{"formula": "ordered WS₁.₅Se₀.₅", "sg": "Cm", "case": "nanosheet, thickness 1 layer", "xc": "rev-vdW-DF2", "hole conductivity effective mass (directional harmonic mean) [m_0]": 0.442}
{"formula": "Zn₂Si₂PSbAs₂", "sg": "C2", "xc": "PET-MAD-S 1.6+D3(BJ) (machine-learned potential)", "cell volume per atom [Å3/atom]": 21.8}